compound, case, functional, remark, result
H-passivated Si(111) (one H per top Si atom) in which 5.2 H/nm² have been swapped for Br, 1.15 nm² cell, r²SCAN+rVV10, this method missed its lab check on level shifts, Ev of the slab relative to E_vac -5.56 eV; conduction band minimum of the slab relative to vacuum -4.33 eV
"hydroxylated α-cristobalite SiO2(101) (single silanols, 4.9 OH/nm²)", "reaction O-H* + GeCl4 → O-GeCl3* + HCl (first ligand exchange), 1.63 nm² cell", r²SCAN+rVV10, -, "vacuum-referenced highest occupied level of the reacted slab once any volatile product has desorbed -8.05 eV; lowest unoccupied eigenvalue of the final-state slab (E_vac = 0, any gas-phase product removed) -3.02 eV; reaction-induced change in the cell's outward surface dipole, with any gaseous byproduct removed, relative to the surface before the step 0.13 e Å"
"OH/NH-terminated β-Si3N4(0001) (6.0 OH/nm², 6.0 NH/nm²)", "etch step (*N)2(*NH)SiF + HF(g) + HF(g) → (*N)(*NH)SiF2 + *NH + HF(g) (HF breaking the Si-N back bond (to *N), with a second HF as the proton's relay), 1.50 nm² cell", r²SCAN+rVV10, "one edge is a state of the slab's back; the surface is metastable, as it has a lower form", "vacuum-aligned HOMO level of the starting slab -6.56 eV; LUMO level of the slab before the etch step (E_vac = 0) -1.94 eV; vacuum-referenced energy of the slab's highest occupied state after reaction and desorption of any volatile product -6.57 eV; lowest unoccupied eigenvalue of the reacted slab, referenced to the vacuum level, with no gas-phase products present -1.93 eV"